DFT results

Compound, Symmetry, Method, Bader volume averaged over Y sites [Å3], Bader volume averaged over Cr sites [Å3], Bader volume averaged over O sites [Å3], Bader volume averaged over Se sites [Å3]
CrOSe₂Y, "C2/m, No. 12", DFT (r2SCAN), 13.7, 10.0, 12.6, 25.9